DFT results

compound  case  theory  remark  result
an isolated pair of neutral Li and Be atoms  lowest electronic state found, spin-unrestricted  scalar-relativistic CCSD(T)  unlike r2SCAN's  difference between the numbers of majority- and minority-spin electrons at 0.1 Å 1; difference between the numbers of majority- and minority-spin electrons at 0.25 Å 1; difference between the numbers of majority- and minority-spin electrons at 0.3 Å 1; difference between the numbers of majority- and minority-spin electrons at 1.1 Å 1; difference between the numbers of majority- and minority-spin electrons at 1.2 Å 1
thallium–bismuth neutral-atom pair in isolation  lowest electronic state found, spin-unrestricted  scalar-relativistic ωB97M-V  unlike r2SCAN's  difference between the numbers of majority- and minority-spin electrons at 0.45 Å 2; difference between the numbers of majority- and minority-spin electrons at 2.2 Å 0.00
bromine–ruthenium neutral-atom pair in isolation  lowest electronic state found, spin-unrestricted  scalar-relativistic PBE0  unlike r2SCAN's  difference between the numbers of majority- and minority-spin electrons at 1 Å 1
bromine–zirconium neutral-atom pair in isolation  lowest electronic state found, spin-unrestricted  scalar-relativistic r2SCAN  spin-contaminated, so the true ground state's may differ  difference between the numbers of majority- and minority-spin electrons at 1.5 Å 1; difference between the numbers of majority- and minority-spin electrons at 1.6 Å 1; difference between the numbers of majority- and minority-spin electrons at 1.8 Å 1; difference between the numbers of majority- and minority-spin electrons at 2 Å 1; difference between the numbers of majority- and minority-spin electrons at 2.2 Å 1
carbon–aluminum neutral-atom pair in isolation  lowest electronic state found, spin-unrestricted  scalar-relativistic r2SCAN  -  difference between the numbers of majority- and minority-spin electrons at 1.6 Å 3
hydrogen–zirconium neutral-atom pair in isolation  lowest electronic state found, spin-unrestricted  scalar-relativistic Hartree-Fock  unlike r2SCAN's  difference between the numbers of majority- and minority-spin electrons at 0.7 Å 1; difference between the numbers of majority- and minority-spin electrons at 1.2 Å 1
an isolated pair of neutral As and Sr atoms  lowest electronic state found, spin-unrestricted  scalar-relativistic Hartree-Fock  unlike r2SCAN's  difference between the numbers of majority- and minority-spin electrons at 0.4 Å 3; difference between the numbers of majority- and minority-spin electrons at 0.7 Å 3; difference between the numbers of majority- and minority-spin electrons at 2.4 Å 3
iridium–lead neutral-atom pair in isolation  lowest electronic state found, spin-unrestricted  scalar-relativistic r2SCAN  -  difference between the numbers of majority- and minority-spin electrons at 1.8 Å 1; difference between the numbers of majority- and minority-spin electrons at 2 Å 1; difference between the numbers of majority- and minority-spin electrons at 2.2 Å 1; difference between the numbers of majority- and minority-spin electrons at 2.4 Å 1
scandium–ruthenium neutral-atom pair in isolation  lowest electronic state found, spin-unrestricted  scalar-relativistic r2SCAN  -  difference between the numbers of majority- and minority-spin electrons at 0.6 Å 1; difference between the numbers of majority- and minority-spin electrons at 0.7 Å 1; difference between the numbers of majority- and minority-spin electrons at 0.8 Å 1; difference between the numbers of majority- and minority-spin electrons at 0.9 Å 1; difference between the numbers of majority- and minority-spin electrons at 1 Å 1; difference between the numbers of majority- and minority-spin electrons at 1.1 Å 1
an isolated pair of neutral Rb and Mo atoms  lowest electronic state found, spin-unrestricted  scalar-relativistic r2SCAN  -  difference between the numbers of majority- and minority-spin electrons at 0.8 Å 1; difference between the numbers of majority- and minority-spin electrons at 0.9 Å 1; difference between the numbers of majority- and minority-spin electrons at 1 Å 3; difference between the numbers of majority- and minority-spin electrons at 1.1 Å 3; difference between the numbers of majority- and minority-spin electrons at 1.2 Å 3; difference between the numbers of majority- and minority-spin electrons at 1.3 Å 3
titanium–manganese neutral-atom pair in isolation  lowest electronic state found, spin-unrestricted  scalar-relativistic Hartree-Fock  unlike r2SCAN's  difference between the numbers of majority- and minority-spin electrons at 0.35 Å 3; difference between the numbers of majority- and minority-spin electrons at 1.8 Å 3
gallium–bismuth neutral-atom pair in isolation  lowest electronic state found, spin-unrestricted  scalar-relativistic LDA  unlike r2SCAN's  difference between the numbers of majority- and minority-spin electrons at 0.4 Å 2; difference between the numbers of majority- and minority-spin electrons at 0.45 Å 2; difference between the numbers of majority- and minority-spin electrons at 0.5 Å 2; difference between the numbers of majority- and minority-spin electrons at 0.6 Å 0.00